Simulation summary

formula & theory & remark & ΔE$_{rxn}$ (species adsorbed separately) [eV] \\
\hline
AlCl4* → AlCl3* + Cl* on D0₂₃-ZrAl3(110), Al-terminated & RPBE//rev-vdW-DF2 & this method puts whole depositions too far uphill & -0.58 \\